1. Pt6FeNi7 [P4/mmm]: PET-OMat-S (machine-learned potential) E_f -0.04 eV per atom